Simulation summary

crystal; symmetry; case; functional; remark; result
zirconium diarsenide(001) surface; Pnma; 13.5 Å thick layer; PBEsol; -; "⟨d_NN⟩ 2.655 Å; film thickness (nucleus to nucleus) 12.16 Å; shortest interatomic contact 2.579 Å"
PbSnSb2; R3m; (11-20) surface, 4.1 Å film; LDA; -; "⟨d_NN⟩ 2.986 Å; film thickness (nucleus to nucleus) 2.787 Å; shortest interatomic contact 2.787 Å"
Al2BP3(100) surface; I-4m2; 3.6 Å thick layer; PBEsol; -; "⟨d_NN⟩ 2.108 Å; film thickness (nucleus to nucleus) 3.607 Å; shortest interatomic contact 1.903 Å"
Hf3TiO8; Immm; (001) surface, 10.0 Å film; LDA; -; "⟨d_NN⟩ 1.961 Å; film thickness (nucleus to nucleus) 9.200 Å; shortest interatomic contact 1.777 Å"
Nb2Cr2CN(110) surface; P4mm; 8.6 Å thick layer; PBEsol; doubtful; "⟨d_NN⟩ 2.014 Å; film thickness (nucleus to nucleus) 6.847 Å; shortest interatomic contact 1.931 Å"
diiron silicide(10-10) surface; P-3m1; 6.7 Å thick layer; PBEsol; -; "⟨d_NN⟩ 2.345 Å; film thickness (nucleus to nucleus) 5.549 Å; shortest interatomic contact 2.319 Å"
Mg4PdZn(100) surface; C2/m; 10.0 Å thick layer; PBE; -; "⟨d_NN⟩ 2.775 Å; film thickness (nucleus to nucleus) 8.227 Å; shortest interatomic contact 2.750 Å"
ScTaPt2(010) surface; Amm2; 8.7 Å thick layer; PBEsol; -; "⟨d_NN⟩ 2.653 Å; film thickness (nucleus to nucleus) 7.513 Å; shortest interatomic contact 2.582 Å"
rock-salt titanium mononitride(001) surface; -; 4.2 Å thick layer; PBEsol; -; "⟨d_NN⟩ 2.044 Å; film thickness (nucleus to nucleus) 2.185 Å; shortest interatomic contact 2.044 Å"
PbSiGe2; R3m; (11-20) surface, 10.6 Å film; PBE; -; "⟨d_NN⟩ 2.514 Å; film thickness (nucleus to nucleus) 9.698 Å; shortest interatomic contact 2.422 Å"
FeNiB(010) surface; Ima2; 5.0 Å thick layer; PBEsol; -; "⟨d_NN⟩ 2.002 Å; film thickness (nucleus to nucleus) 4.063 Å; shortest interatomic contact 1.946 Å"
indium monobismuthide(10-10) surface; P6_3/mmc; 3.6 Å thick layer; PBEsol; -; "⟨d_NN⟩ 3.024 Å; film thickness (nucleus to nucleus) 1.931 Å; shortest interatomic contact 3.024 Å"
CaGa2; -; slab cut parallel to the (10-10) plane, thickness ~8 Å, In replacing the outermost Ga atoms; PBEsol; -; "⟨d_NN⟩ 2.901 Å; z_max − z_min of the atomic positions 7.327 Å; distance from a substituted site to the nearest host atom in the film 3.005 Å"
calcium monosilicide; -; slab cut parallel to the (001) plane, thickness ~8 Å, La replacing the outermost Ca atoms; PBEsol; -; "⟨d_NN⟩ 2.734 Å; z_max − z_min of the atomic positions 6.142 Å; distance from a substituted site to the nearest host atom in the film 3.071 Å"
PdNiSi2; Pmn21; (010) surface, 10.7 Å film; r2SCAN; -; "⟨d_NN⟩ 2.334 Å; film thickness (nucleus to nucleus) 9.572 Å; shortest interatomic contact 2.254 Å"
disilicon carbide(001) surface; Fd-3m; 4.0 Å thick layer; PBEsol; -; "⟨d_NN⟩ 1.976 Å; film thickness (nucleus to nucleus) 2.073 Å; shortest interatomic contact 1.960 Å"